GGA-PBEsol gives tetragonal Ga3NiYCa (P-4m2, no. 115) a ρ_calc of 5.52 g/cm3, a formation energy ΔEcp relative to the most competing phases of 20 meV/atom and a density of states at the Fermi level of 0.57 per eV per atom.

r²SCAN predicts that monoclinic Mo8Ni7LiO32 (P2, no. 3) has a highest magnetic moment on any atom of 1.64 μB, a magnetization of 0.00 T and an energy change from FM to the most stable non-FM ordering of -4 meV per magnetic atom.

r²SCAN gives the orthorhombic Au3CuTi4(041) surface (Pmma, no. 51) a WF of 4.1 eV.

r2SCAN+rVV10 gives RbAuSe (Cmcm) a net spin moment of 0.0 μB/atom.

r2SCAN+rVV10 gives cubic Al4ScRbCSe6 (F-43m, no. 216) a net spin moment of 0.0 μB/atom.

GGA-PBEsol gives V_N^{0} in trigonal Hf2RbN3 (P-3m1, no. 164) a vacancy-induced Δμ_tot of 0.00 μB.

r2SCAN+U predicts that Ba2Sr2NiFeMo2O12 (Pmmm) has a modulus of rigidity of 58 GPa and an elastic modulus (E) of 153 GPa.

HSE gives PbLa7Cu16O32 (P1) an E_f of -1.5 eV per atom.

r²SCAN gives trigonal Mn2LiSi2Te6 (P-31c, no. 163) a cell volume per atom of 27 Å3/atom.

r²SCAN gives AlN (F-43m) a weighted surface energy γ̄ (Wulff shape) of 2.52 J/m², a Wulff area ratio A_{hkl}/A_total for the dominant form of 100 %, a Wulff shape flatness of 1, a particle elongation (Gibbs–Wulff construction) of 1, an equilibrium crystal shape (ECS) sphericity Ψ of 0.90 and a formation energy E_f of 5 nm NPs of -1.389 eV per atom.

r²SCAN gives orthorhombic Zn3Tl2Se4 (Ibam, no. 72) a calculated smallest direct band-gap energy Eg,dir of 1.66 eV.

r²SCAN predicts that the (119) surface of Pd8Au7In3 (Amm2) (remark: on the first side of (119), next to Au and Pd) has a H2 dissociated-state energy with the fragments next to each other (r2SCAN meta-GGA) of -0.73 eV.

r²SCAN predicts that tetragonal Pb3Mo4Ta2Hf4 (P4/mmm, no. 123) has a calculated Eg of 0.0 eV.

r²SCAN predicts that orthorhombic SnCuBaKSe4 (I222, no. 23) has a cell volume per atom of 27 Å3/atom.

r2SCAN+U predicts that monoclinic V4CaO8 (Cm, no. 8) has a modulus of rigidity of 38 GPa and an elastic modulus (E) of 96 GPa.

r²SCAN predicts that the (111) surface of Co7Pt24Si (Pm-3m) (slab: large) has a DFT-r2SCAN H2O adsorption energy of -0.61 eV, a DFT-r2SCAN NH3 adsorption energy of -1.00 eV and an E_ads(H2O) − E_ads(NH3) (r2SCAN) of 0.38 eV.